According to rev-vdW-DF2, AsSeCl in P21/m, No. 11 has a V/N of 24.7 Å3/atom.

At the SG4 level, Sc3RuGa2Al2Zn in Amm2 shows a V/N of 17.2 Å3/atom.